Compound & Case & Functional & Remark & Fermi-level-referenced Al 2p binding energy (calibrated with one measured line) [eV] \\
\hline
monoclinic HfO2(001) between Ti3AlC(001) electrodes & Al atom (bonded to 11 Ti at 2.81 to 2.97 Å; 3.1 Å from the defect's centre; 4.1 Å into the electrode from the electrode's other outer plane) at a Ti vacancy (4.1 Å into the electrode from the electrode's outer plane) in a stack & PBEsol ΔSCF on r2SCAN geometries & atoms' shifts narrowly missed their lab check; one small model of the interface; the stack's own moments are left out & 72.23 \\
metal-insulator-metal structure with Mo(110) electrodes and an amorphous Al2O3 dielectric & mean line of the regular Al atoms 3 to 5.5 Å from the metal in the amorphous Al2O3 in a stack & PBEsol ΔSCF on r2SCAN geometries & one small model of the interface; the stack has a lower, rebuilt form; the oxide's binding energies are probably too high & 75.22 \\